1. crystalline InAlP$_2$ (P-4m2) with 3.4×10²⁰ cm⁻³ of Be impurities at 3.12% Al-site occupancy, ordered alloy, periodic array of neutral dopants, at the undoped r2SCAN lattice, site symmetry -42m: r²SCAN (remark: not checked against measurements) mean bond distance between the beryllium atom and its first neighbours 2.253 Å, displacement of the Be atom from its ideal lattice site 0.00 Å, average first-nearest-neighbor (1NN) distance at the host site prior to substitution 2.389 Å
2. GaP (F-43m) with Be on 1.56% of the Ga sites (3.9×10²⁰ cm⁻³), periodic array of neutral dopants, at the undoped r2SCAN lattice, site symmetry -43m: r²SCAN (remark: not checked against measurements) mean bond distance between the beryllium atom and its first neighbours 2.216 Å, displacement of the Be atom from its ideal lattice site 0.00 Å, average first-nearest-neighbor (1NN) distance at the host site prior to substitution 2.361 Å